First-principles data

Task: estimate the HSE06 on r²SCAN geometries result for an O atom (neighbours Zn at 2.02 Å (which has 4 O), In at 2.04 Å (4 O), Zn at 2.13 Å (4 O), In at 2.23 Å (6 O); 2.51 Å from the defect) at an O vacancy (charge +2; the missing O was bonded to 2 In and 2 Zn; nearest metals In at 2.1 Å, Zn at 2.2 Å, In at 2.6 Å, Zn at 2.8 Å and In at 3.4 Å) in In-Ga-Zn oxide (amorphous, 5:1:3 metal atomic ratio) (remark: such values missed their lab check; a learned potential made the glass).
Answer: C_Q(¹⁷O) 3.85 MHz and η (EFG) 0.34

Q: What does DD-PBE0 on r²SCAN geometries give for interstitial Ag in a-SiCN:H with 21 at.% H (charge +1, Fermi level at mid-gap, mean over cells' lowest sites) (remark: not checked against measurements; the glass is a bond-switching model; the guest binds to a flaw of the glass in some cells; the glass settled further in some cells)?
A: The solution energy (atomic Ag reference) is -0.95 eV.

Task: estimate the PBE0-D3(BJ) on r²SCAN+rVV10 geometries result for the reaction Si-O + CH3OH → Si-OCH3 + H-O of one molecule with one Si-O bond in porous organosilicate glass (SiCOH) with a CH3:Si ratio of 2:3 (Si$_{27}$C$_{18}$O$_{45}$H$_{54}$ model) (mean over 3 typical bonds) (remark: barely checked against measurements; the glass is a bond-switching model; probably about 0.2 eV too low, to judge by coupled cluster on molecules).
Answer: energy of the transition state with respect to the separated reactants (free molecule and glass) 1.41 eV and energy barrier relative to the most stable pre-reaction complex at the bond 1.83 eV

Task: estimate the r²SCAN ΔSCF result for Be on Al's site next to a vacancy of As in zinc-blende AlAs [F-43m] (charge +2, atom: Al with 3 As at 2.39 Å, 3.0 Å from the defect) (remark: such values missed their lab check, which had only other elements; one k-point can split like atoms by about 0.3 eV).
Answer: Al 2p binding energy shift with respect to the pristine bulk 1.15 eV, Al 2p BE shift due to initial-state effects, relative to the perfect lattice 1.20 eV and screening contribution to the Al 2p binding-energy shift with respect to the pristine crystal -0.05 eV

Q: What does DFT (r2SCAN) give for an O atom (bonded to 2 Ga and 1 Zn; 3.96 Å from the defect) at interstitial H (charge +1; as a hydroxyl; nearest metals Zn at 2.4 Å, Ga at 2.4 Å, Zn at 2.4 Å, Ga at 2.6 Å and Zn at 3.0 Å) in amorphous gallium-zinc oxide (1:1 Ga:Zn) (remark: such values missed their lab check; a learned potential made the glass)?
A: The C_Q(¹⁷O) is 4.66 MHz and the η (EFG) is 0.47.

Task: estimate the r²SCAN+rVV10 result for the etch step (*Ge)2(*GeF)GeF + Br2(g) → (*Ge)2GeBrF + *GeBrF (Br2 breaking the Ge-Ge dimer bond) on Ge(100)-2×1 with the dangling bond of every dimer atom saturated by one F (1.28 nm² cell).
Answer: ZPE correction to E$_{ads}$ (before reaction) 0.01 eV and ZPE correction to the reaction energy (separated reactants → product) 0.02 eV

Task: estimate the LAK with a full core hole on r²SCAN geometries result for an O atom (neighbours Ga at 1.86 Å (which has 4 O), Ga at 1.87 Å (4 O), Ga at 1.90 Å (5 O)) in amorphous gallium-zinc oxide (2:1 Ga:Zn) (defect-free, quenched sample 6, 1 eV broadening, energy scale calibrated to ZnO's measured peak) (remark: not checked against measurements; a learned potential made the glass).
Answer: O K-edge XAS peak cross-section (1st of 2 peaks) 1.21 Mb and O K-edge XAS intensity at the top of peak 2 of 2 (as a cross section) 0.94 Mb

Q: What does PBEsol ΔSCF on HSE06 geometries give for a Ga atom (bonded to 1 H at 1.77 Å, 3 N at 1.98 to 2.09 Å and 1 O at 2.04 Å; bonded to the added H; 0.7 Å into the GaN from the interface at the Ga face (0001) of GaN) at interstitial H (charge -1; 0.1 Å into the amorphous Al2O3 from the interface at the Ga face (0001) of GaN) in a stack of Al2O3 on GaN(0001) (remark: atoms' shifts narrowly missed their lab check; one small model of the interface; the glass has partly ordered)?
A: The Ga 2p core-level shift relative to the same atom in the defect-free structure is -0.81 eV, the Ga 2p chemical shift due to initial-state effects, relative to the same atom in the defect-free system is -0.73 eV and the contribution of final-state screening to the gallium 2p XPS shift compared with the same atom without the defect is -0.08 eV.

Task: estimate the r²SCAN with semicore states result for an O atom (bonded to 1 In, 2 Ga and 1 Zn at 1.93 to 2.30 Å) in In-Ga-Zn oxide (amorphous, 1:2:1 metal atomic ratio) (defect-free, quenched sample 7) (remark: such values missed their lab check; a learned potential made the glass).
Answer: C_Q(¹⁷O) 1.08 MHz

Q: What does r²SCAN+rVV10//rev-vdW-DF2 give for Al(C2H5)F2 adsorbed on Al-terminated Ni2Al3(10-11) (remark: the same calculation in rev-vdW-DF2 missed its lab check on binding energies)?
A: The harmonic ΔG$_{ads}$ at 200 °C, 10 Pa is -1.25 eV, the harmonic ΔG$_{ads}$ at 300 °C, 10 Pa is -0.97 eV and the harmonic ΔG$_{ads}$ at 400 °C, 10 Pa is -0.70 eV.

Q: What does DFT (r2SCAN) give for an unsaturated bond on a Si atom bonded to three other Si atoms, close to the interface of HfO$_2$ on Si(001) (0.7 Å into the Si from interface 2, the lower (001) face of Si against HfO2, total charge 0, reaction: Si-F + H2O → Si-OH + HF) (remark: one path at one site in one model; an end point may not be fully relaxed; the path dips below its start; the path dips below its end; not checked against measurements)?
A: The reaction energy (negative = exothermic) is 0.30 eV.

Task: estimate the hybrid DFT (HSE06) result for interstitial H near the interface of nitrided SiO2 on Si0.75Ge0.25(110) strained to Si (9.5 Å into the Si0.75Ge0.25 from interface 1, bonded to 2 Si at charge +1, bonded to 1 Si at charge -1, Fermi level at the VBM of Si0.75Ge0.25, against H2 molecules) (remark: one site in one model; not checked against measurements).
Answer: ΔE$_f$, charge state +1 1.05 eV, ΔE$_f$, charge state 0 1.77 eV and ΔE$_f$, charge state -1 2.05 eV